Computed values

Compound	System	Theory	Remark	Result
wurtzite GaN alloyed with La at 16.7% of the cation sites	(0001) film, biaxial strain ε = -2%, one quasi-random cation arrangement in a Ga₄₀La₈N₄₈ cell	GGA-PBEsol	not checked against measurements	longitudinal bulk acoustic wave velocity along the c axis, open circuit 6.79 km s⁻¹
gas-phase dissociation Te(vinyl) → Te + C2H3	-	r2SCAN-D4//ωB97X-D3(BJ)	not checked against measurements	bond cleavage energy at 0 K 2.57 eV